First-principles data

| compound | system | method | remark | result |
|---|---|---|---|---|
| TiN(111) capped with a complete NH layer in place of the next N layer | reaction N-H* + RuCp2 → N-Ru(C5H5)* + CpH (RuCp2 = bis(cyclopentadienyl)ruthenium), slab cell with a surface area of 0.93 nm² | r2SCAN+rVV10 | not checked against measurements | reaction energy (from the separated reactants to the separated products) 0.91 eV |
| pristine Cu(111) | HfCl4 adsorbed on a full inhibitor layer of p-toluidine (bound by toluidine → C7H8N* + ½ H2; 4.0 per nm²), at a gas pressure of 10 Pa, in a 1.48 nm² simulation cell | transition-state theory on r2SCAN+rVV10 | not checked against measurements; with estimated vibrations | log10 of the equilibrium fractional coverage by the intact molecule, ignoring reactions (250 °C) -10.1 |
| Ru(0001), with a full layer of H in fcc hollows | reaction MoOCl4 → MoOCl3* + Cl*, 1.01 nm² cell | optB88-vdW//r2SCAN+rVV10 | r2SCAN+rVV10 missed its lab check on barriers; the saddle may be that of another motion | transition-state energy (relative to the separated reactants) -0.12 eV |
| (101) face of α-cristobalite (SiO2) bearing 4.9 silicon–hydrogen bonds per square nanometer | bis(ethylbenzene)molybdenum adsorbed, slab cell with a surface area of 1.63 nm² | transition-state theory on HSE06-D3(BJ)//r2SCAN+rVV10 | not checked against measurements | log10 of the rate constant of molecular desorption in s⁻¹ (150 °C) 10.3; log10 of the rate constant of molecular desorption in s⁻¹ (250 °C) 11.8; log10 of the rate constant of molecular desorption in s⁻¹ (350 °C) 12.8 |
| bare W(110) | reaction [C4H10O3Si]H* + HfCp(NMe2)3 → [C4H10O3Si]Hf(C5H5)(NMe2)2* + HNMe2 (HfCp(NMe2)3 = (cyclopentadienyl)tris(dimethylamido)hafnium) at a full inhibitor layer of butyltrihydroxysilane (bound by Si(nBu)(OH)3 → SiC4H11O3* + ½ H2; 5.4 per nm²), less one molecule per cell,, 1.48 nm² cell | r2SCAN+rVV10 | not checked against measurements; a product has no bond to the surface, and might desorb; the reference layer relaxed to a lower form | reaction energy (from the separated reactants to the adsorbed products) 0.28 eV |
| amorphous HfO2 with 6.7×10¹⁴ OH/cm² | reaction Si3H8 → SiH(SiH3)2* + H*, at a gas pressure of 10 Pa, in a 1.19 nm² simulation cell | transition-state theory on r2SCAN+rVV10 | this method missed its lab check on sticking probabilities; one patch of a glass that a learned potential made; the product can fall back, so it assumes a further step that takes 1 s; with estimated vibrations | log10 of the net rate per site in s⁻¹, ignoring competing reactions (150 °C) -17.4; log10 of the net rate per site in s⁻¹, ignoring competing reactions (250 °C) -16.9; log10 of the net rate per site in s⁻¹, ignoring competing reactions (350 °C) -16.6; log10 of the net rate per site in s⁻¹, ignoring competing reactions (450 °C) -16.4 |
| amorphous Al2O3 with 7.2×10¹⁴ OH/cm² | reaction O-H* + MoF6 → O-MoF5* + HF at a full inhibitor layer of ethanol (bound by EtOH + OH* → C2H5O* + H2O; 5.4 per nm²), at a gas pressure of 10 Pa, in a 1.11 nm² simulation cell | transition-state theory on HSE06-D3(BJ)//r2SCAN+rVV10 | not checked against measurements; from a constrained structure, not a true saddle; one patch of a glass that a learned potential made; the slab has a lower form; with estimated vibrations | log10 of the rate constant of the reaction from the adsorbed state in s⁻¹ (400 °C) 9.2 |
| bare cubic-phase TaN(100) with a distortion | inhibitor layer of pyridine (bound by pyridine → C5H4N* + ½ H2), surface cell area 1.54 nm², 0.6 molecules nm⁻² | r2SCAN+rVV10 | its electronic state is in doubt; r2SCAN+rVV10's magnetism here may be an artefact | fraction of the surface covered by the molecules' van der Waals spheres 0.14; diameter of the widest opening 12.0 Å; mean height of the molecules' top atoms above the surface 4.9 Å |
| amorphous-like RuO2 layer on Ru(0001) with 3.8 surface OH per nm² (modelling Ru's native oxide) | reaction MoF6 → MoF5* + F*, slab cell with a surface area of 1.57 nm² | r2SCAN+rVV10 | not checked against measurements; a structure isn't fully relaxed; one patch of a glass that a learned potential made | reaction energy (from the separated reactants to the adsorbed products) -1.07 eV |
| bare Mo(110) | reaction CoCp2 → C10H9Co* + H* (by C-H scission; CoCp2 = bis(cyclopentadienyl)cobalt), 1.12 nm² cell, gas at 10 Pa | transition-state theory on optB88-vdW//r2SCAN+rVV10 | r2SCAN+rVV10 missed its lab check on sticking probabilities; crowded by its periodic images; the adsorbed molecule has a nearly broken bond | Arrhenius activation energy of the reaction from the adsorbed state (250 °C) 0.46 eV; log10 of the rate constant of the reaction from the adsorbed state in s⁻¹ (250 °C) 8.8 |
| amorphous TiO2 with 4.1 OH per nm², carrying the product of O-H* + MoO2(acac)2 → O-MoO2(acac)* + Hacac | reaction MoO2(acac)* + H2 → MoHO2* + Hacac, 1.46 nm² cell, gas at 10 Pa | transition-state theory on optB88-vdW//r2SCAN+rVV10 | not checked against measurements; a higher saddle may lie on the way; one patch of a glass that a learned potential made; the precursor's own reaction is doubtful | log10 of the net rate per site in s⁻¹, ignoring competing reactions (150 °C) -18.1; log10 of the net rate per site in s⁻¹, ignoring competing reactions (250 °C) -13.2; log10 of the net rate per site in s⁻¹, ignoring competing reactions (350 °C) -10.0; log10 of the net rate per site in s⁻¹, ignoring competing reactions (450 °C) -7.8 |
| Si0.5Ge0.5(100)-(2×1) slab with one H adsorbed on each atom of the surface dimers | reaction Ge-H* + MoCl5 → Ge-MoCl4* + HCl, at a gas pressure of 10 Pa, in a 1.22 nm² simulation cell | transition-state theory on HSE06-D3(BJ)//r2SCAN+rVV10 | r2SCAN+rVV10 missed its lab check on sticking probabilities; one random arrangement of the alloy | log10 of the net rate per site in s⁻¹, ignoring competing reactions (150 °C) 4.2; log10 of the net rate per site in s⁻¹, ignoring competing reactions (250 °C) 4.1; log10 of the net rate per site in s⁻¹, ignoring competing reactions (350 °C) 3.9; log10 of the net rate per site in s⁻¹, ignoring competing reactions (450 °C) 3.5 |
| bare Si-Co-Si-terminated CoSi2(111) surface | reaction HfCl4 → HfCl3* + Cl* at a full inhibitor layer of butanethiol (bound by BuSH → C4H9S* + H*; 3.6 per nm²), less one molecule per cell,, slab cell with a surface area of 1.10 nm² | r2SCAN+rVV10 | not checked against measurements; the top may be a constrained point on the way into the layer | transition-state energy (relative to the separated reactants) -0.51 eV; shift of the transition-state energy by the inhibitor (inhibited less uninhibited surface, each at its best site) 0.58 eV |
| bare Rh(111) | RuO4 adsorbed, 0.99 nm² cell | r2SCAN+rVV10 | a bond of the adsorbed molecule is much longer than in the gas; r2SCAN+rVV10's magnetism here may be an artefact | shortest distance from the molecule's Ru to the surface's Rh 2.41 Å; shortest distance from the molecule's O to the surface's Rh 2.02 Å; elongation of the molecule's most stretched Ru-O bond on adsorption 21 %; net Bader charge of the adsorbed molecule -1.58 e |
| a-MoO3 with 4.1 OH/nm² (Mo native oxide model) | reaction O-H* + MoO2Cl2 → O-MoO2Cl* + HCl at a full inhibitor layer of pyridine (bound by pyridine → C5H4N* + H*; 2.0 per nm²), less one molecule per cell,, at a gas pressure of 10 Pa, in a 1.46 nm² simulation cell | transition-state theory on HSE06-D3(BJ)//r2SCAN+rVV10 | not checked against measurements; a lower path may exist; from a constrained structure, not a true saddle; one patch of a glass that a learned potential made; the constraint may raise the top; with estimated vibrations | log10 of the reaction probability per collision (400 °C) -7.1 |
| Si(100)-(2×1) with H-Si-Si-H surface dimers (one H per dimer atom) | reaction Si-H* + Hf(MeCp)2Me(OMe) → Si-OMe* + HfH(MeCp)2Me (Hf(MeCp)2Me(OMe) = methoxo(methyl)bis(methylcyclopentadienyl)hafnium), slab cell with a surface area of 1.18 nm² | rev-vdW-DF2//r2SCAN+rVV10 | r2SCAN+rVV10 missed its lab check on barriers; a higher saddle may lie on the way; an unconfirmed saddle | activation barrier (from the adsorbed state) 1.48 eV; transition-state energy (relative to the separated reactants) 0.83 eV |
| W native oxide, modeled as a-WO3 with 4.1 OH/nm² | reaction [C2H3O2]* + MoCl5 → Cl* + [C2H3O2]MoCl4 at a full inhibitor layer of acetic acid (bound by AcOH + OH* → C2H3O2* + H2O; 3.4 per nm²), slab cell with a surface area of 1.46 nm² | optB88-vdW//r2SCAN+rVV10 | not checked against measurements; one patch of a glass that a learned potential made | reaction energy (from the separated reactants to the adsorbed products) -0.83 eV; reaction energy (from the separated reactants to the separated products) -0.02 eV |
| clean TiC(100) | tetrakis(dimethylamido)hafnium adsorbed, slab cell with a surface area of 1.21 nm² | transition-state theory on r2SCAN+rVV10 | not checked against measurements | Arrhenius activation energy of molecular desorption (250 °C) 2.53 eV; log10 of the prefactor of molecular desorption in s⁻¹ (250 °C) 23.7; log10 of the rate constant of molecular desorption in s⁻¹ (150 °C) -6.4; log10 of the rate constant of molecular desorption in s⁻¹ (250 °C) -0.6; log10 of the rate constant of molecular desorption in s⁻¹ (350 °C) 3.3; log10 of the rate constant of molecular desorption in s⁻¹ (450 °C) 6.1 |
| bare Co(0001) | reaction Ru(EtCp)(dmpd) → Ru(EtCp)* + dmpd* (Ru(EtCp)(dmpd) = (2,4-dimethylpentadienyl)(ethylcyclopentadienyl)ruthenium), 0.84 nm² cell, gas at 10 Pa | transition-state theory on r2SCAN+rVV10 | this method missed its lab check on sticking probabilities; a lower, reacted state exists; crowded by its periodic images; the product can fall back, so it assumes a further step that takes 1 s; with estimated vibrations | log10 of the net rate per site in s⁻¹, ignoring competing reactions (150 °C) 4.2; log10 of the net rate per site in s⁻¹, ignoring competing reactions (250 °C) 4.1; log10 of the net rate per site in s⁻¹, ignoring competing reactions (350 °C) 3.9; log10 of the net rate per site in s⁻¹, ignoring competing reactions (450 °C) 3.0 |
| ZnO(0001) (wurtzite, hydroxylated, bridging OH 5.6/nm²) | reaction O-H* + MoCl5 → O-MoCl4* + HCl, slab cell with a surface area of 1.08 nm² | HSE06-D3(BJ)//r2SCAN+rVV10 | r2SCAN+rVV10 missed its lab check on barriers; a higher saddle may lie on the way; the polar slab has an unscreened field; the saddle may be that of another motion | transition-state energy (relative to the separated reactants) -3.53 eV |